First-principles data

[r2SCAN+rVV10] single Ag adatom on suspended monolayer 1H (trigonal prismatic) MoS2 with one Mo site occupied by Nb, saddle-point geometry for through-sheet diffusion: shortest Ag–Nb distance d_min = 2.91 Å, deformation energy of the sheet = 6.85 eV